r2SCAN predicts that a (110)-oriented Y<sub>2</sub>NiIn surface (space group P4/mmm) (9.6 Å thick layer) has a work function Φ of 3.33 eV.

MS-PBEl gives As substituting for Se in a sheet of GeSSe (12.5% As) (remark: doubtful) a work function Φ of 3.90 eV.

r2SCAN+SOC gives the (110) surface of Sc2HfGa (space group P4/mmm) (4.5 Å film) a work function Φ of 3.64 eV.

PBEsol predicts that the (100) surface of Pd4Ge (space group Cmmm) (8.0 Å film) has a work function Φ of 4.73 eV.